First-principles data

When the neutral nitrogen interstitial in CrAl7 (#225) (32-atom cell) is calculated with HSE06 (remark: doubtful), the total spin moment ms of the cell is 14.52 Bohr magnetons.

When Ta2TiNb3Mo10 (#38) is calculated with r2SCAN, the formation energy per atom is -0.13 eV per atom.